Within r2SCAN+rVV10, a surface Y atom (bonded to 5 O, and to O of the adsorbate; 1.5 Å below the adsorbate-free surface's top heavy atom) beside reacted acetylacetone (enol) (split into C5H7O2 (on Y) and H (on O)) on hydroxylated bixbyite Y2O3(111), with 3.1 bridging OH per nm² (coverage 0.52 per nm²) (remark: other products may be lower) is found to have a shortest Y–O bond length of 2.26 Å, a maximum Y–O bond length of 2.33 Å and an Y(surface)-O(adsorbate) bond distance of 2.51 Å.